Simulation summary

Within r²SCAN, Mg$_4$CdHg$_5$S$_2$Se$_8$ [Pm, no. 6] is found to have a density of 5.782 g/cm³, a mean distance to the nearest neighbour of 2.589 Å, a lattice constant a of 7.386 Å, a lattice constant b of 4.271 Å, a lattice constant c of 17.55 Å and a β of the conventional cell of 98.03 °.